compound & symmetry & case & functional & remark & result \\
\hline
orthorhombic Cd2GeP4 & Pnma, orthorhombic & substitutional S on the P site, Wyckoff 4c, x = 0.1, y = 0.25, z = 0.96, in the chemical potential limit that most favors the defect & r2SCAN with HSE06 band edges & further charges may be stable & E_f(q = +1, EF = E_VBM) 0.08 eV; E_f(q = -1, EF = E_VBM) 2.50 eV \\
orthorhombic strontium palladium oxide (Sr2PdO3) & Immm, orthorhombic & (110) slab, terminated by a half-occupied layer of O, with Sr2PdO2 beneath, from the bulk band edges & HSE06 & - & CBM depth below vacuum 3.0 eV \\
Ag2Al2TeS3 & C2 & S vacancy, site 4c at 0.25 0.29 0.7 & DD-RSH-CAM & - & (0/2+) CTL above the VBM 1.23 eV; (0/2+) CTL below the CBM 1.88 eV; (1−/0) CTL above the VBM 2.60 eV; (1−/0) CTL below the CBM 0.51 eV \\
CaB4S7 & Pmn21 & B vacancy, site 4b at 0.25 0.17 0.39 & HSE06 & - & (2+/3+) CTL above the VBM 0.33 eV; (2+/3+) CTL below the CBM 3.44 eV; (1+/2+) CTL above the VBM 0.55 eV; (1+/2+) CTL below the CBM 3.23 eV; (1−/1+) CTL above the VBM 1.02 eV; (1−/1+) CTL below the CBM 2.75 eV \\
clinopyroxene CaZnGe2O6 & C2/c & Eu on Ca's site & r2SCAN with HSE06 band edges & - & (0/1+) CTL above the VBM 3.00 eV; (0/1+) CTL below the CBM 1.50 eV \\
sinhalite (AlBMgO4) & - & (121) slab, terminated by a half-occupied layer of O, with 3 O beneath & r2SCAN & - & energy of occupied surface states above the valence band maximum 1.60 eV; depth of empty surface states below the conduction band minimum 1.13 eV; tensile surface stress τ averaged over in-plane directions 0.0 N/m \\
orthorhombic GeRhTe & Pbca, orthorhombic & substitutional O on the Te site, in the growth environment that most promotes this defect & r2SCAN with HSE06 band edges & - & E_f(q = +2, EF = E_VBM) 3.74 eV; E_f(q = +1, EF = E_VBM) 3.55 eV; E_f(q = 0, EF = E_VBM) 2.81 eV; E_f(q = -1, EF = E_VBM) 3.60 eV; E_f(q = -2, EF = E_VBM) 4.63 eV \\
monoclinic vanadium sulfide (V5S8) & C2/m, monoclinic & (11-1) slab, S-terminated, with S and V beneath, from the bulk band edges & HSE06 & - & valence band maximum below the vacuum level 6.2 eV \\
orthorhombic strontium tin oxide (SrSnO3) & Imma, orthorhombic & substitutional Sm on the Sr site, in the growth environment that most promotes this defect & r2SCAN with HSE06 band edges & further charges may be stable; The perfect crystal gains by a distortion that a defect or a carrier set off in another calculation, so it is probably unstable at 0 K, and these numbers are for the undistorted form & defect formation energy at mid-gap -0.95 eV \\
ScxTi1−xN (x = 0.733) & Fm-3m, cubic & statistically disordered mixed crystal & r2SCAN & Its Ti was calculated without spin, though such an ion may have a moment. In our three tests the state with spin was the lower, so these values may be a wrong state's & mixing energy 3.6 meV per atom; solid-solution interaction parameter W 0.037 eV per shared site; density ρ 4.60 g/cm3; unit-cell volume increase over the Vegard value -0.7 % \\
monoclinic CdCu2Se3SnTe & Cm, monoclinic & Cu vacancy defect & HSE06 & - & (1−/0) CTL above the VBM 0.04 eV; (1−/0) CTL below the CBM 0.56 eV \\
monoclinic hafnium titanium sulfide (Hf2TiS6) & C2/m, monoclinic & H interstitial & r2SCAN+rVV10 with HSE06 band edges & further charges may be stable & (0/1+) CTL above the VBM 1.16 eV; (0/1+) CTL below the CBM 0.15 eV \\